Calculated properties

Compound  Symmetry  Functional  Remark  Enthalpy of formation [eV/atom]  experiment
V6Ga2C  P4/mmm  DFT (r2SCAN)  -  -0.4  -
NaPtTl2F6  I4/mmm  DFT (r2SCAN)  -  -1.9  -
Ba3Bi2P4  C2/c  SevenNet-0 (machine-learned potential)  doubtful: it relaxed to a cell whose proportions differ from the given one's by over 8%  -0.7  -
WFeIr6  P4/mmm  DFT (r2SCAN)  -  -0.3  -
HgPb4Se4Te  I4mm  PET-OMat-S (machine-learned potential)  -  -0.4  -
CeIrSn3  I4mm  DFT (LDA)  doubtful: it includes the strain energy of another functional's geometry  -0.4  -
KInSe2  I-42d  vdW-DF3-opt1  doubtful: it relaxed to a cell whose proportions differ from the given one's by over 8%  -0.9  -
YNb2Al4  I4/mmm  optB88-vdW  -  -0.5  -
Fe3Co4Ni5  P4/mmm  MACE-MPA-0 (machine-learned potential)  -  0.0  -
TaW5Re  Fmm2  DFT-PBEsol  -  0.0  -
Sc2CoGaGe  C2/m  DFT (r2SCAN)  -  -0.7  -
CoReAs2  P63/mmc  rSCAN  doubtful: it includes the strain energy of another functional's geometry  0.0  -
MnSi  Pm-3m  hybrid DFT (HSE06)  doubtful: it includes the strain energy of another functional's geometry  0.6  MnSi (P213): formation enthalpy = -60.7 kJ/mol (298 K)
Co4AuGa5  P4/mmm  WC  doubtful: it includes the strain energy of another functional's geometry  -0.3  -
AuBr3  P2_1/c  HSE06+D3(BJ)  doubtful: it includes the strain energy of another functional's geometry  -0.3  formation enthalpy = -54.4 kJ/mol (298 K)
TiRu4Al3  P4/mmm  PET-OMat-S (machine-learned potential)  -  -0.7  -